Calculated properties

Co2AlSi [Fm-3m] by r²SCAN => shortest Co–Al bond length 2.41 Å, shortest Co–Si bond length 2.41 Å